crystal & symmetry & case & method & remark & result \\
\hline
SiO2 on 4H-SiC(1-100) & - & Si atom (bonded to 3 C at 1.99 to 2.00 Å; 0.0 Å from the defect's centre; at the interface) at a Si dangling bond (backed by three C) (charge -1; at the interface) in a stack & PBEsol ΔSCF on HSE06 geometries & atoms' shifts narrowly missed their lab check; one small model of the interface; the frozen core made Si's shifts 12% too large in test molecules & Si 2p CLS vs. the mean BE inside defect-free 4H-SiC -1.94 eV; Si 2p core-level shift in the initial-state approximation, relative to the average for atoms inside the 4H-SiC in the absence of the defect -1.84 eV; core-hole relaxation contribution to the Si 2p chemical shift vs. the defect-free 4H-SiC interior average -0.10 eV \\
first transition state in the aqueous cleavage of the In-O bond of In(OH)2(H2O)-OSi(OH)3 (a cluster model of a silicate of In) by H3PO4 & - & 3 further explicit waters, etchant at 1 mol/L, a path on which the metal first binds the new group; at this point: In-O forms & B3LYP-D4/C-PCM & - & In–O distance to the leaving group 2.083 Å; imaginary frequency magnitude 66 1/cm; interatomic distance r(In-O) for the developing bond 2.662 Å; angle between the forming bond and the leaving-group bond 84 ° \\
amorphous 2:1:2 indium-gallium-zinc oxide & - & Zn atom (neighbours O at 1.95, 1.97, 2.03 and 2.07 Å; nearest metal Zn at 2.88 Å; 2.66 Å from the defect) at interstitial H (charge +1; as a hydroxyl; nearest metals In at 2.6 Å, Zn at 2.7 Å, In at 2.7 Å, Ga at 2.7 Å and In at 3.0 Å) & r²SCAN & such values missed their lab check; a learned potential made the glass & ⁶⁷Zn C_Q 30.9 MHz; asymmetry η$_{Q}$ of the quadrupole coupling tensor 0.64 \\
bare (10-10) surface of AlN & - & ordered monolayer of the amine C18H39N (R-NH2 → RNH2*, R = octadecyl), grafting density 4.32 molecules/nm², 2 per simulation cell & rev-vdW-DF2 & not checked against measurements; protons moved, so the layer isn't quite the equation's product & energy change per molecule on reaction of the gas with the uncoated surface (negative if energy is released) -3.85 eV; ΔE$_{rxn}$ per unit area (vs uncoated surface + gas, negative if exothermic) -16.6 eV/nm² \\
gaseous PdF4 & - & name: palladium tetrafluoride & binary-encounter-Bethe (BEB) theory on G0W0 levels//ωB97X-D3(BJ) & not checked against measurements & σ$_{ion}$ (total, electron impact, 200 eV) 8.78 Å²; σ$_{ion}$ (total, electron impact, 500 eV) 5.87 Å²; σ$_{ion}$ (total, electron impact, 1000 eV) 3.76 Å² \\
InGaZnO4 & P2/m & N on O's site next to Sn on In's site, with its cations ordered, on the In site with 6 O neighbours at a mean 2.19 Å and the O site with 1 Ga + 3 In neighbours at a mean 2.15 Å, net spin 1 μB at charge +1 and 0 μB at charge 0 & r²SCAN & the pair isn't bound at some charges; such values missed their lab check & effective vibrational energy ħΩ of the charge +1 state along the +1/0 configuration coordinate 26 meV; lattice relaxation energy in charge state 0, starting from the relaxed structure of charge state +1 0.88 eV; S (q = 0, from the q = +1 geometry) 23; effective vibrational energy ħΩ of the charge 0 state along the +1/0 configuration coordinate 32 meV; emission FWHM at 0 K for electron capture in charge state +1 0.47 eV \\
amorphous Al$_{2}$O$_{3}$ with 7.2 F/nm² & - & ligand transfer F* + GeCl4 → Cl* + GeFCl3, which hands Cl to a top Al atom (originally bonded to 2 O and 2 F), 1.11 nm² surface cell & r2SCAN+rVV10 & one patch of a glass that a learned potential made; the surface is metastable, as it has a lower form & new Cl–Al bond length in the product 2.08 Å \\
(101) surface of α-cristobalite SiO$_{2}$ with 4.9 Q³ silanols/nm² & - & band of the Hf-O stretch of OH bonded to Hf (mixed with the motion of the slab's own bonds; the highest in wavenumber of 3 such; one mode per cell) at the reacting site before the step Hf-O-H* + InMe3 → Hf-O-InMe2* + CH4 (earlier: HfCl4 binds at O-H and loses Cl as HCl, then H2O replaces the grafted group's Cl with OH, releasing HCl (three times)), cell area 1.6 nm² & r2SCAN+rVV10 & less sure, as it couples to atoms that were held & band composition (share of the assigned motion) 75 % \\
amorphous HfO$_{2}$ with 6.7 F atoms/nm² & - & surface Hf atom (bonded to 5 O and F, and to C of the adsorbate; 3.3 Å below the adsorbate-free surface's top heavy atom) beside intact adsorbed GaMe3, surface coverage 0.84 nm⁻² & PBEsol ΔSCF on r2SCAN+rVV10 geometries & its lab check passed, but had no case like this; one small patch, and a learned potential made the glass; the surface is metastable, as it has a lower form; its calibration, in a metal, may not carry over; less sure for a transition metal in a compound & binding energy E$_{b}$ of the hafnium 4f7/2 level with respect to the vacuum level of the surface without adsorbates (calibrated to one measured line) 22.26 eV \\
ordered Ga$_{0.75}$Al$_{0.25}$P & P-43m, No. 215 & H interstitial, ordered phase of the alloy & DD-RSH-CAM & a lower state may be missing; this method missed its lab check & most positive stable charge 1 e; lowest stable net charge -1 e \\
zinc-blende GaP & F-43m & Pd on Ga's site, charge 0, spin 3/2, about Td symmetry, nucleus: Pd with 4 P at 2.36 Å, part of the defect and with the most spin & HSE & transition-metal guests' couplings missed their lab check; the ground state is unsure; the orbital term is left out, and may be large & anisotropic hyperfine parameter b for ¹⁰⁵Pd (A∥ = a + 2b) 0.00 MHz \\
normal spinel MgAl$_{2}$O$_{4}$ & - & Ru substituting for Al & r²SCAN & - & minimum Ru–O interatomic distance in charge state -1 2.13 Å; distance of the Ru atom from the lattice site, charge -1 0.00 Å \\
reaction Rh(EtCp)(cod)* + O* → Rh(cyclo[CH2CH2CHCHCH2CHCHCH])(EtCp)* + OH* on Rh(211) precovered with 7.9 O per nm² & - & 1.78 nm² cell, cod: 1,5-cyclooctadiene & RPBE//rev-vdW-DF2 & the layer rearranges into a higher form than its reference, and a lower one may exist; it binds differently on the clean surface; the clean surface's cell may differ in width & ΔE$_{a}$,app (covered − clean), with gas-phase reference states 2.68 eV \\
Al(CH3)3 adsorbed on Mo(110) precovered with 2.3 (Cp) per nm² & - & 1.75 nm² cell & RPBE//rev-vdW-DF2 & the same calculation in rev-vdW-DF2 missed its lab check on clean surfaces; an adsorbed state may be short-lived; it may split as it lands; the clean surface's cell may differ in width & change in E$_{ads}$ with respect to the pristine surface (positive = less strongly bound) 0.75 eV \\
amorphous Ga2O3 & - & reaction Ga-O + HF → Ga-F + H-O of one molecule with one Ga-O bond, at one 1.79 Å bond picked for a low transition state, with the attacked Ga bonded to 4 O, and the leaving O to 2 Ga at an angle of 103° to the bond & r2SCAN on r2SCAN+rVV10 geometries & the same calculation in r2SCAN+rVV10 missed its lab check on reaction energies; a learned potential made the glass; other bonds change too; the search is unsure in glasses with a metal; the molecule falls apart with next to no barrier; the attacked bond doesn't fully break & overall reaction energy from the free gas molecule and guest-free glass to the product (negative if downhill) -1.36 eV \\
gas-phase reaction Ca(allyl)2 → Ca(allyl) + allyl & - & - & a collision-limit estimate on CCSD(T)//PBE0-D3(BJ) & not checked against measurements; the program warned about an electronic state & log10(k∞,max/s⁻¹) at 400 °C -0.2 \\
ordered In$_{0.5}$Al$_{0.5}$P & P-4m2, No. 115 & C substituting for In & HSE & this method missed its lab check & most positive stable charge 1 e; lowest stable net charge -1 e \\
reaction CuI(g) → Cu(s) + 1/2 I2(g) & - & - & optB88-vdW//rev-vdW-DF2 & this method missed its lab check, putting depositions too far uphill & E$_{elec}$(products) − E$_{elec}$(reactants) -1.61 eV; thermodynamic driving force as ΔG of reaction at 200 °C, each gas at 1 bar -1.14 eV; thermodynamic driving force as ΔG of reaction at 300 °C, each gas at 1 bar -1.04 eV; thermodynamic driving force as ΔG of reaction at 400 °C, each gas at 1 bar -0.95 eV \\
baddeleyite (ZrO$_{2}$) & - & Ge substituting for Zr neighboring Mg substituting for Zr, charge -1, spin 1/2, about C1 symmetry, nucleus: Zr with 7 O at 2.01 to 2.33 Å, 2.16 Å from the atom with the most spin & HSE & this charge is never the stable one & ⁹¹Zr quadrupole coupling constant C$_{Q}$ -39.2 MHz; asymmetry of the EFG tensor 0.60; Voronoi spin population of the atom -0.018 electrons; l = 0 projected spin population in the atom's PAW sphere -0.003 electrons; p-orbital spin population in the atom's PAW sphere -0.001 electrons; atomic d spin population ρ$_{d}$ (PAW sphere) -0.013 electrons \\
zero-bias junction of w-Al$_{0.67}$Sc$_{0.33}$N(0001) with Ti-terminated TiN(111) on both sides & - & 8 cation planes thick, ordered alloy with zigzag chains of the rarer cation, rock-salt TiN strained to fit the film, abrupt single-domain model, polarized from bottom to top, with one N vacancy in the layer of cation plane 5 from the bottom, one per 55 Å², neutral cell & PBEsol with a finer k-mesh on r2SCAN+rVV10 geometries & not checked against measurements; the electrode is strained by up to 5.6% & vacancy formation energy E$_{f}$ (N$_{2}$ reference at 0 K, no correction) 4.34 eV \\
zinc-blende ZnS(110), with one H2S for each top Zn, a third of them split into SH and H & - & etch step *Zn + *SH + HCl(g) + H2O(g) → *Zn-Cl + H2O(g) + H2S(g) (HCl turning SH into H2S, with H2O as the proton's relay), 1.22 nm² cell & transition-state theory on ωB97M-V//r2SCAN+rVV10 & not checked against measurements; the reference surface relaxed to a lower form & log10 of the rate constant (s⁻¹) from the adsorbed state at 25 °C 4.8; log10 of the rate constant (s⁻¹) from the adsorbed state at 250 °C 8.7; log10 of the rate constant (s⁻¹) from the adsorbed state at 600 °C 10.9 \\
bare θ-TaN(0001), ending in Ta & - & surface Ta atom (bonded to 3 N, and to Cl and Hf of the adsorbate; 0.1 Å above the adsorbate-free surface's top heavy atom) beside reacted HfCl4 (split into Cl2Hf (on Ta) and 2 × Cl (on Ta)), surface coverage 1.12 nm⁻² & r2SCAN ΔSCF on r2SCAN+rVV10 geometries & its lab check passed, but had no case like this; the surface is metastable, as it has a lower form; its calibration, in a metal, may not carry over; other products may be lower & E$_{B}$(Ta 4f7/2) (E$_{F}$ = 0, calibrated to one experimental line) 22.91 eV \\
4-atom Ag cluster on the bare InP(110) surface & - & most stable cluster geometry obtained, surface reaction not included & GGA-PBEsol & the same calculation in r2SCAN+rVV10 missed its lab check; an atom lies within the surface; includes a change of depth between the clusters & detachment energy of one atom to an isolated adatom 0.98 eV; ΔE of fission into supported clusters of size 2 and 2 0.28 eV \\
Ti-N bond breaking by aqueous H$_{3}$PO$_{4}$ etchant on surface-oxidized Ti nitride (surface cluster model Ti(OH)$_{3}$-NHTi(OH)$_{3}$) & - & explicit solvation by 3 further H2O, 1 mol dm⁻³ etchant, mechanism in which the metal first coordinates the new ligand & r2SCAN-D4/SMD//B3LYP-D4 & this method missed its lab check; rough, as its top isn't a saddle; the metal has fewer neighbors than in many solids, so may react far more easily than its film; the metal may hold too few waters; ωB97M-V's barriers on metals are below measured ones; forms with a further bridge, which can be much lower, were left out & largest free energy barrier at 25 °C measured from the reactants or any preceding minimum 48.0 kJ/mol; log10 of the per-bond transition state theory rate in s⁻¹ at 25 °C in 1 M etchant 4.4 \\
β-Si$_{3}$N$_{4}$(0001) terminated with 6.0 NH$_{2}$ and 6.0 NH groups per nm² & - & reaction N-H* + SiBr4 → N-SiBr3* + HBr (first ligand exchange), 1.50 nm² supercell & RPBE//r2SCAN+rVV10 & not checked against measurements; includes a rearrangement after desorption & gaseous product desorption energy -0.88 eV \\
Si & - & Au substitutional neighboring a Ga substitutional, net spin moment: 1 μB for charge +1, 2 μB for charge 0 & HSE & the spin is unsure; such values missed their lab check & lattice relaxation energy in charge state +1, starting from the relaxed structure of charge state 0 0.08 eV; S (q = +1, from the q = 0 geometry) 4.9; effective vibrational energy ħΩ of the charge +1 state along the +1/0 configuration coordinate 16 meV; lattice relaxation energy in charge state 0, starting from the relaxed structure of charge state +1 0.09 eV; S (q = 0, from the q = +1 geometry) 5.6; effective vibrational energy ħΩ of the charge 0 state along the +1/0 configuration coordinate 16 meV \\
pristine Al(111) & - & ordered monolayer of the amine C6H7N (R-NH2 → RNH2*, R = phenyl), grafting density 3.63 molecules/nm², 1 per simulation cell & r2SCAN+rVV10 on rev-vdW-DF2 geometries & not checked against measurements & substrate work function before coating 4.17 eV \\
TiSi$_{2}$ & Fddd, No. 70 & random substitution of silicon by antimony, defect-to-lattice-site ratio 11.9:100, corresponding to 18% of the silicon positions & LDA on PBEsol geometries & - & N(E$_{F}$) 0.23 states/(eV atom) \\
tetragonal SrTiO$_{3}$ & - & Ir substituting for Ti, charge +1, spin 1, about C1 symmetry, nucleus: Ti with 6 O at 1.86 to 2.11 Å, 3.99 Å from the atom with the most spin, mean of 2 alike & PBEsol on HSE06 geometries & hardly checked against measurements for such a metal; some of the distortion may be the host's own & ⁴⁷Ti isotropic hyperfine coupling constant 0.52 MHz; axial component of the ⁴⁷Ti hyperfine tensor, (A∥ − a$_{iso}$)/2 -0.06 MHz \\
TaB2 & P6/mmm & interstitial Cr & RPBE on r2SCAN geometries & not checked against measurements; it pushes an atom of B off its site & E$_{sol}$(Cr) vs. bulk Cr 6.25 eV \\
NiAl & Pm-3m, No. 221 & random substitution of aluminum by zirconium, defect-to-lattice-site ratio 2.8:100, corresponding to 6% of the aluminum positions & r2SCAN on PBEsol geometries & - & N(E$_{F}$) 0.38 states/(eV atom) \\
amorphous In-Ga-Zn oxide (In:Ga:Zn = 1:3:6) & - & O atom (bonded to 1 Ga and 3 Zn at 1.82 to 2.07 Å), defect-free, quenched sample 6 & r²SCAN & such values missed their lab check; a learned potential made the glass; the sign means little, as η is near 1 & ¹⁷O quadrupole coupling C_Q (eQV_zz/h) -2.03 MHz; asymmetry η$_{Q}$ of the quadrupole coupling tensor 0.98 \\